Calculations on the reaction O-Fe(acac)2* + H2O → O-Fe(OH)(acac)* + Hacac (co-reactant's ligand exchange; following O-H* + Fe(acac)3 → O-Fe(acac)2* + Hacac; the grafted Fe is bonded to one O of the surface) on α-cristobalite SiO2(101) with 4.9 single silanols per nm² (1.63 nm² cell) with r2SCAN+rVV10 yield a zero-point vibrational energy (ZPVE) correction to the barrier height, measured from the adsorbed state of -0.15 eV, a ZPE(TS) − ZPE(separated reactants) of -0.02 eV, a zero-point correction to E_ads before reaction of 0.13 eV and a difference in zero-point energy between the separated products and the separated reactants (products minus reactants) of 0.09 eV.